compound; space group; case; measured; theory; remark; result
La2Pt2Sn; Cmcm; -; -; r²SCAN; -; atomic volume 26.1 Å³/atom
AlIrTiMg; F4̄3m; -; -; r²SCAN; -; enthalpy of formation -0.73 eV per atom
OsLaSr₂O₆; P2₁/c; -; -; r²SCAN; -; "largest atomic magnetic moment 1.40 μ_B; saturation magnetization 0.00 T; ferromagnetic stabilization energy relative to the lowest competing magnetic order -31.7 meV per magnetic atom"
alpha-MoCl₃; -; spin-unpolarized; MoCl3 (α, C2/m): formation enthalpy -1.045 eV/atom (298.15 K); r²SCAN+D4; -; enthalpy of formation -1.12 eV per atom
SbOCl₂; P1̄; -; -; r²SCAN+D4; -; net magnetic moment μ 0.00 μ_B/atom
VCo₃Se₄; P4̄3m; -; -; r²SCAN; -; net magnetic moment μ 0.75 μ_B/atom
KCl₃; C2/m; -; -; HSE06; -; computed bandgap energy 3.46 eV
Al₂Si₃O₈(OH)₂·H₂O; P1; -; -; r²SCAN+D4, Reuss's bound at 300 K; -; BR (300 K, r2SCAN) 21 GPa
Ni₉Li₄B₆; C222; -; -; PBE; -; atomic volume 9.4 Å³/atom
quadruple perovskite Mn₄Cu₃LaO₁₂; -; -; -; r²SCAN; -; enthalpy of formation -1.91 eV per atom
SnNaKSb₂; I4̄m2; -; -; HSEsol; -; enthalpy of formation -0.32 eV per atom
UMnF₆; P2₁/m; -; -; r²SCAN+U; the magnetic order is undecided; "largest atomic magnetic moment 4.25 μ_B; saturation magnetization 0.00 T; ferromagnetic stabilization energy relative to the lowest competing magnetic order 0.0 meV per magnetic atom"
CrBa₃O₅; I4/mcm; -; -; r²SCAN; -; net magnetic moment μ 0.00 μ_B/atom
PHF₂; Cmc2₁; -; -; r²SCAN+rVV10; -; "density ρ 2.02 g cm⁻³; energy relative to competing phases 219 meV per atom; cohesion energy 3.46 eV per atom"
Co₂NaO₄; Fd3̄m; -; -; r²SCAN; -; enthalpy of formation -1.34 eV per atom
AgCsP₂; C2/m; -; -; r²SCAN+rVV10; -; atomic volume 28.1 Å³/atom